Simulation summary

We ran HSE06 ΔSCF on r2SCAN geometries on an O atom (neighbours Zn at 1.87 Å (which has 3 O), Zn at 1.98 Å (4 O), Zn at 2.08 Å (4 O), In at 2.20 Å (3 O); 2.55 Å from the defect) at an O vacancy (charge 0; the missing O was bonded to 3 In and 1 Zn; nearest metals In at 1.5 Å, In at 2.0 Å, Zn at 2.8 Å, In at 2.8 Å and In at 3.3 Å) in underdense amorphous InGaZnO<sub>4</sub> of density 5.24 g/cm³ (remark: not checked against measurements; a learned potential made the glass) and found that its O 1s core-level shift (CLS) from the mean O binding energy in the pristine film is 0.00 eV.